Computed values

- GeSi₂O₆ (C2/c): r2SCAN shear modulus 25 GPa, Young's modulus 57 GPa